YInSTe in R-3m, #166 | optB88-vdW | computed band gap 0.0 eV
MnFe5CoGe (manganese iron cobalt germanide) in P2/m, #10 | HISS | density of states within about 0.4 eV of the Fermi level 0.244 states/eV per atom | spin polarisation near the Fermi level -23.43 % | largest spin moment on one atom 3.869 μB
SrRuO3 (strontium ruthenium oxide) in I4/mcm, #140 | r2SCAN meta-GGA | net moment 0.4 μB/atom; vs lab value: SrRuO3 (perovskite): saturation moment per atom 0.32 μB (approximate, ground state)
Li-Zr-Rh-Pb compound LiZrRhPb in F-43m, #216 | revTPSS | energy of formation -0.5 eV/atom
CuSn2Sb3 in Cm, -0.5% biaxial strain in the (001) plane | r2SCAN meta-GGA | density of states within about 0.4 eV of the Fermi level 0.198 states/eV per atom | energy relative to the unstrained cell 0.596 meV/atom | mean in-plane stress, positive in tension -0.526 GPa
Ba2N (barium nitride) in R-3m, #166 | optB88-vdW | density of states within about 0.2 eV of the Fermi level 0.649 states/eV per atom | mean Fermi velocity 2.793 10⁵ m/s
B5AlN4P2 in R3, #146, under biaxial strain of +1% in the (0001) plane, other dimensions fixed | DFT-LDA | hole mass (harmonic mean over directions) 0.935 m_e
scrutinyite-type SnO2, +2.4% [001] uniaxial strain, lateral dimensions fixed | LAK | median energy of the optical transitions 9.765 eV
BaAl2ZrO6 (barium aluminum zirconium oxide) in R-3, #148 | DFT (PBEsol) | lowest optical phonon at the zone centre (negative if imaginary) 75.83 cm⁻¹ | mean electronic relative permittivity 3.394 | onset of strong absorption (10 per μm) 4.931 eV | reflectance at 589 nm 10.31 % | refractive index at 589 nm 1.946 | extinction coefficient at 589 nm 0.000
Mn7Ru in Im-3m | DFT (PBEsol) | density of states within about 0.2 eV of the Fermi level 1.569 states/eV per atom | spin polarisation near the Fermi level 77.70 % | shear modulus (Hill average) 61.80 GPa | Young's modulus (Hill average) 166.7 GPa | elastic constant C11 205.9 GPa | elastic constant C12 172.8 GPa
Sr2VNbO6 in C2/m, spins ferromagnetic | r2SCAN meta-GGA | net moment 0.2 μB/atom
Co3PtPdNi7 in Fmmm | DFT (PBEsol) | energy of formation 0.0 eV/atom
UIrSi in Pnma, +0.5% biaxial strain in the (001) plane | r2SCAN meta-GGA | net moment 0.6 μB/atom
MoP in P63/mmc | r2SCAN meta-GGA | density of states within about 0.2 eV of the Fermi level 0.405 states/eV per atom | mean Fermi velocity 6.109 10⁵ m/s
CoAl2SO8 in Cmmm, #65 | DFT (PBEsol) | net moment 0.1 μB/atom
ZnMoF6 (zinc molybdenum fluoride) in R-3, #148 | HSE06 hybrid DFT | largest spin moment on one atom 1.738 μB
Be3CdHg3S7 (beryllium cadmium mercury sulfide) in R3m, #160, ε_[0001] = -0.5%, uniaxial | r2SCAN meta-GGA | mean transverse strain 0.192 %
Sb4TeSe3Cl4 in P3m1, -2.4% biaxial strain in the (0001) plane | HSE06+D3 | strain normal to the (0001) plane 2.029 %
Au-Cu compound Au7Cu2 in P-31m, #162 | DFT (PBEsol) | bulk modulus 172 GPa
Ta-Nb compound TaNb in Pmm2, #25 | DFT (PBEsol) | volume 18 Å³/atom
PbMgZnSe3 (lead magnesium zinc selenide) in P3m1, #156 | r2SCAN meta-GGA | hole mass (harmonic mean over directions) 0.677 m_e
Y-Au-Zn compound Y2AuZn3 in P4mm, #99 | r2SCAN meta-GGA (remark: without LO-TO splitting) | top optical phonon 167 cm-1
Sc-Ag-In compound Sc5Ag4In in P4/mmm, #123, (001) biaxial strain, ε = +1.5% | WC | density of states within about 0.2 eV of the Fermi level 0.905 states/eV per atom
CaCd5Se6 (calcium cadmium selenide) in C2/m, #12 | r2SCAN meta-GGA | mean distance from the Cd site to its 6 nearest neighbours 2.854 Å